Formula & Symmetry & System & Method & Result & experiment \\
\hline
montroydite (mercury(II) oxide) & Pnma & +2% equibiaxial strain in (001) & evGW0@r²SCAN & calculated minimum vertical band gap 3.233 eV & - \\
Na2InBiI6 & R3 & - & r2SCAN & calculated minimum vertical band gap 1.818 eV & - \\
ordered Sr0.8Ba0.2S & I4/mmm & - & PBEsol & calculated minimum vertical band gap 2.174 eV & - \\
PtHf2S4Se2 & P3m1 & - & r²SCAN+D3(BJ) & calculated minimum vertical band gap 1.470 eV & - \\
TaLi3Se3S & Cm & - & HSEsol & calculated minimum vertical band gap 3.301 eV; hole effective mass (harmonic mean over directions) 1.225 m₀ & - \\
stannite ZnCu2SiTe4 & - & ε_[110] = +1.5%, uniaxial & r2SCAN & calculated minimum vertical band gap 0.499 eV & unstrained ZnCu2SiTe4 (stannite, I-42m): band gap 1.47 eV (300 K, direct) \\
AlKSe2 & R-3m & - & r2SCAN & calculated minimum vertical band gap 2.732 eV & - \\
Al2GaAs3 & I-4m2 & -1.2% equibiaxial strain in (110) & HSE06 & calculated minimum vertical band gap 2.094 eV & - \\
TaIrSi & F-43m & -0.75% biaxial strain in the (001) plane & DD-r²SCANH & calculated minimum vertical band gap 1.965 eV & - \\
Sn3O4 (tritin tetroxide) & P21/c & +1.2% equibiaxial strain in (100) & HSE06 & calculated minimum vertical band gap 2.875 eV & - \\
Al2GaAs2Sb & Cm & - & mTASK & calculated minimum vertical band gap 2.060 eV & - \\
P2Se3 (diphosphorus triselenide) & P-3m1 & - & HSE03 & calculated minimum vertical band gap 0.669 eV & - \\